Simulation summary

With DFT (PBEsol), we obtain for trigonal Sn₆O [P-31c] an E_form of -0.2 eV per atom.
When BaTiO3 (P4mm) is measured, the formation enthalpy is -3.448 eV/atom (298 K). With DFT (PBEsol), we obtain for BaTiO3 [Amm2] an E_form of -3.2 eV per atom.